[ωB97M-V//ωB97X-D3(BJ)] electron attachment to an isolated Mo(NH2)3 molecule with dissociation into neutral Mo(NH2)2 and the NH2⁻ anion (remark: not checked against measurements): E_th (thermochemical, 0 K) = 2.93 eV
[r2SCAN-D4//ωB97X-D3(BJ)] gas-phase ion-pair formation e⁻ + AlH3(OMe2) → AlH2(OMe2)⁺ + H⁻ + e⁻ (remark: not checked against measurements): E_th (thermochemical, 0 K) = 8.28 eV
[r2SCAN-D4//ωB97X-D3(BJ)] dissociative electron capture by gaseous CoH2F to give CoH2⁻ and atomic fluorine (remark: not checked against measurements; a ground state's spin is unsure; a species has a lower, rearranged form): E_th (thermochemical, 0 K) = 2.11 eV
[PBE0-D3(BJ)//ωB97X-D3(BJ)] the gas-phase ion-pair formation e⁻ + benzotriazole → C6H4N3⁺ (SMILES c1ccc2c(c1)[N]N=N2) + H⁻ + e⁻ (remark: not checked against measurements; a ground state's spin is unsure): E_th (thermochemical, 0 K) = 13.08 eV
[ωB97M-V//ωB97X-D3(BJ)] the gas-phase dissociative ionization e⁻ + Zn(O2CH)2 → Zn(O2CH) + O2CH⁺ (rearranged) + 2 e⁻ (remark: not checked against measurements): E_th (thermochemical, 0 K) = 11.99 eV
[PBE0-D3(BJ)//ωB97X-D3(BJ)] formation of the WCl⁺/H⁻ ion pair in electron collisions with free WHCl molecules (remark: not checked against measurements): E_th (thermochemical, 0 K) = 10.28 eV
[CCSD(T)//ωB97X-D3(BJ)] dissociative electron capture by gaseous GeCl3I to give GeCl2I⁻ and atomic chlorine (remark: not checked against measurements): E_th (thermochemical, 0 K) = -0.11 eV
[CCSD(T)//ωB97X-D3(BJ)] gas-phase dissociative ionization e⁻ + WCpH2 → WH2⁺ (rearranged) + Cp + 2 e⁻ (remark: not checked against measurements; a ground state's spin is unsure): E_th (thermochemical, 0 K) = 12.49 eV
[PBE0-D3(BJ)//ωB97X-D3(BJ)] dissociative (e,2e) reaction of gas-phase OH leading to H⁺ and atomic O (remark: not checked against measurements): E_th (thermochemical, 0 K) = 17.95 eV
[ωB97M-V//ωB97X-D3(BJ)] gas-phase dissociative electron attachment e⁻ + ZnMe(SH) → ZnMe + SH⁻ (remark: not checked against measurements): E_th (thermochemical, 0 K) = 1.46 eV
[r2SCAN-D4//ωB97X-D3(BJ)] gas-phase electron–RhOI2 collision process yielding the RhOI⁺ fragment ion, a neutral I atom and 2 free electrons (remark: not checked against measurements; includes a large, rough spin-orbit shift; a ground state's spin is unsure): E_th (thermochemical, 0 K) = 11.21 eV
[PBE0-D3(BJ)//ωB97X-D3(BJ)] gas-phase ion-pair formation e⁻ + BCl2(NEtMe) → BCl(NEtMe)⁺ + Cl⁻ + e⁻ (remark: not checked against measurements): E_th (thermochemical, 0 K) = 7.88 eV
[ωB97M-V//ωB97X-D3(BJ)] the gas-phase dissociative ionization e⁻ + SiF(OH) → Si(OH) + F⁺ + 2 e⁻ (remark: not checked against measurements): E_th (thermochemical, 0 K) = 24.02 eV
[ωB97M-V//ωB97X-D3(BJ)] gas-phase dissociative ionization e⁻ + ZnMe2(NHMe2) → ZnMe2 + HNMe2⁺ + 2 e⁻ (remark: not checked against measurements): E_th (thermochemical, 0 K) = 8.57 eV
[r2SCAN-D4//ωB97X-D3(BJ)] gas-phase DI process e⁻ + SiH(NH2) → 2e⁻ + SiH⁺ + NH2 (remark: not checked against measurements): E_th (thermochemical, 0 K) = 12.55 eV
[PBE0-D3(BJ)//ωB97X-D3(BJ)] gas-phase ion-pair formation e⁻ + Zr(iPr)(OMe)3 → Zr(iPr)(OMe)2⁺ (rearranged) + OCH3⁻ + e⁻ (remark: not checked against measurements): E_th (thermochemical, 0 K) = 8.92 eV